Simulation summary

amorphous Ga-Zn oxide (Ga:Zn = 5:1), O atom (of a hydroxyl; neighbours Ga at 1.85 Å (which has 4 O), Zn at 2.12 Å (4 O); H at 0.982 Å; 0.98 Å from the defect) at interstitial H (charge +1; as a hydroxyl; nearest metals Ga at 2.3 Å, Zn at 2.4 Å, Zn at 2.8 Å, Ga at 3.0 Å and Ga at 3.3 Å) by HSE06 on r2SCAN geometries (remark: such values missed their lab check; a learned potential made the glass; the sign means little, as η is near 1) => ¹⁷O C_Q 6.66 MHz, quadrupolar asymmetry parameter η_Q 0.89
a-InGaO (In:Ga = 1:5), O atom (bonded to 3 In and 1 Ga; 3.08 Å from the defect) at interstitial H (charge -1; as H on metal; nearest metals Ga at 1.6 Å, Ga at 1.9 Å, Ga at 2.6 Å, Ga at 2.9 Å and Ga at 3.0 Å) by LAK on r2SCAN geometries (remark: such values missed their lab check; a learned potential made the glass; usually not the lowest form at this charge) => ¹⁷O C_Q -2.89 MHz